According to GGA-PBEsol, Sn8STe7 (Pmmm) has a lattice constant a of 4.401 Å, a cell length b of 8.811 Å, a c-axis lattice parameter of 12.45 Å, a calculated density of 6.451 g/cm^3 and a mean NN distance of 3.062 Å.

At the GGA-PBEsol level, Ru3Pt (P-6m2) (-1.5% biaxial strain in the (0001) plane) shows a lattice constant a of 2.667 Å, a c-axis lattice parameter of 17.51 Å, a calculated density of 15.34 g/cm^3, a mean NN distance of 2.621 Å, a d_min(Pt–first shell) of 2.667 Å and a first-shell Pt bond distance (max.) of 2.764 Å.

At the GGA-PBEsol level, Zr₃Si₃N₈ (R3) (-1.5% biaxial strain parallel to (0001)) shows a lattice constant a of 9.048 Å, a c-axis lattice parameter of 6.755 Å, a calculated density of 4.888 g/cm^3, a mean NN distance of 1.806 Å, a d_min(Zr–first shell) of 1.980 Å and a first-shell Zr bond distance (max.) of 2.238 Å.

At the GGA-PBEsol level, AlGaPAs (Pmm2) (under uniaxial strain of -2.4% in the [010] direction) shows a lattice constant a of 3.936 Å, a cell length b of 3.841 Å, a c-axis lattice parameter of 5.619 Å, a calculated density of 3.960 g/cm^3, a mean NN distance of 2.381 Å and a d_min(P–first shell) of 2.363 Å.

At the GGA-PBE level, Sc2YAl3O9 (Cmmm) (at 2 GPa) shows a lattice constant a of 5.185 Å, a cell length b of 15.64 Å, a c-axis lattice parameter of 3.665 Å, a calculated density of 4.512 g/cm^3, a mean NN distance of 1.926 Å and a d_min(Al–first shell) of 1.810 Å.

According to GGA-PBE, PdMn₁₂Nd₆Li₄ (Im3̄m) has a lattice constant a of 9.682 Å.

According to GGA-PBEsol, Al₂Mo₃Nb₃ (R32) (+1% biaxial strain parallel to (0001)) has a lattice constant a of 7.193 Å, a c-axis lattice parameter of 8.605 Å, a calculated density of 8.017 g/cm^3, a mean NN distance of 2.591 Å, a d_min(Mo–first shell) of 2.524 Å and a first-shell Mo bond distance (max.) of 3.136 Å.

At the GGA-PBE level, RuPtNi2Si4 (Pm) shows a lattice constant a of 5.522 Å, a cell length b of 3.197 Å, a c-axis lattice parameter of 6.089 Å, a calculated density of 8.124 g/cm^3, a mean NN distance of 2.355 Å and an angle β between the conventional lattice vectors a and c of 90.08 degrees.